Crystal; Case; Theory; Remark; Spontaneous polarization Ps (half the switched charge along c) [μC cm⁻²]
polar orthorhombic HfO2 (space group Pca2₁); (011) film, biaxial strain ε = -2%, uniform switching, spacer layer becoming polar and polar layer becoming spacer; PBEsol; not checked against measurements; 58.4